First-principles data

Calculations on O6Pb2SnZr (space group I4/m) with r2SCAN yield a calculated band gap of 2.79 eV.
Calculations on Ga6In2Se5Te3 (space group P3m1) (P = 0.5 GPa) with r²SCAN+D3(BJ) yield a calculated band gap of 0.82 eV.
Calculations on MoC (space group P63/mmc) with PBE yield a formation energy of -0.02 eV/atom. In the lab, MoC (phase not stated) shows a formation enthalpy of -8.368 kJ/mol (298 K).
Calculations on O8ScTa2Y (space group C2) with PBEsol yield a lowest optical phonon at the zone centre (negative if imaginary) of 114.4 cm⁻¹.
Calculations on HgS2Zn (space group P-6m2) with PBE (remark: doubtful: the gap is so narrow that the bands may be crossed or inverted) yield a calculated band gap of 0.11 eV.
Calculations on Cd3Mg4O7 (space group Imm2) (-1% uniaxial strain parallel to [010]) with r2SCAN yield a calculated smallest direct gap of 1.706 eV.
With MACE-MPA-0 (machine-learned potential), we obtain for ScAlO3 (space group R3m) a formation energy of -3.11 eV/atom.
Calculations on As3Ga5P2 (space group I-4m2) ((001) in-plane biaxial strain of -0.8%) with MACE-MPA-0 (machine-learned potential) yield an energy relative to the unstrained cell of 1.002 meV/atom and a mean in-plane stress, positive in tension of -0.896 GPa.
With PBE, we obtain for CuO6Zn5 (space group Cm) a density of 5.455 g/cm³, a mean distance to the nearest neighbour of 1.990 Å, a lattice constant a of 12.05 Å, a lattice constant b of 3.282 Å, a lattice constant c of 7.752 Å and a β of the conventional cell of 104.9 °.
Calculations on GeHf2Si3Zr2 (space group Pm) (+2.4% (001) biaxial strain, out-of-plane dimension fixed) with PET-MAD-S 1.6 (machine-learned potential) yield an energy relative to the unstrained cell of 19.09 meV/atom and a mean in-plane stress, positive in tension of 6.856 GPa.
Calculations on Sc2AlN3 (space group P-3m1) (on the lattice of Sc2GaN3) with GW (G0W0@PBE) yield a calculated smallest direct gap of 2.955 eV.
Calculations on SSeSn2 (space group R-3m) (-1.5% (11-20) biaxial strain, out-of-plane dimension fixed) with PET-OMat-S (machine-learned potential) yield an energy relative to the unstrained cell of 4.403 meV/atom and a mean in-plane stress, positive in tension of -1.872 GPa.
Calculations on GePt2Si (space group P21/m) ((001) in-plane biaxial strain of +0.5%) with PBEsol yield a calculated band gap of 0.00 eV.
With PBEsol, we obtain for BiCr2O6Tl (space group Pmm2) a density of states within about 0.2 eV of the Fermi level of 0.454 states/eV per atom, a spin polarisation near the Fermi level of 99.99 % and a largest spin moment on one atom of 1.933 μB.
With PBEsol, we obtain for Ca2O9SrTi3 (space group Amm2) (-3% uniaxial strain parallel to [100]) a calculated smallest direct gap of 2.631 eV.
Calculations on Cs2F6TlV (space group Fm-3m) with PBEsol yield a spin polarisation near the Fermi level of 100 % and a largest spin moment on one atom of 2.062 μB.